Simulation summary

the reaction CHC* → C2* + H* on Si-terminated NbSi2(10-12) was studied in r2SCAN+rVV10//rev-vdW-DF2 (remark: not checked against measurements), where its reaction energy E_rxn, non-interacting separate adsorbates equals 0.72 eV.
the reaction SiClN(C(CH3)(NCH(CH3)2))(CH(CH3)2)* → iPr-amd* + SiCl* on Co/Si-terminated CoSi(100) (iPr-amd: N,N'-diisopropylacetamidinate) was studied in RPBE//rev-vdW-DF2 (remark: not checked against measurements), where its reaction energy E_rxn, non-interacting separate adsorbates equals -0.43 eV.
the reaction Ta(CH3)2Cl* → Ta(CH3)Cl* + CH3* on N-terminated ε-TaN(10-11) was studied in RPBE//rev-vdW-DF2 (remark: this method puts whole depositions too far uphill), where its reaction energy E_rxn, non-interacting separate adsorbates equals -0.52 eV.
Within optB88-vdW//rev-vdW-DF2, scission of a ring bond in cyclo[CCH(O)CCHCHCH]*, yielding CCHCHCHCCHO*, on Mo(111) (remark: not checked against measurements) is found to have a reaction energy E_rxn, non-interacting separate adsorbates of -0.36 eV.